Formula & Space group & Functional & Result \\
\hline
BaPtIrSi2 & I-4m2 & SCAN & electronic density of states near the Fermi level (within about 0.2 eV) 0.351 states/eV per atom \\
MnCo2Pb & Fm-3m & PBEsol+SOC & electronic density of states near the Fermi level (within about 0.2 eV) 0.365 states/eV per atom; highest spin moment of any atom 3.226 μB; largest single-atom μ_orb (magnitude) 0.043 μB \\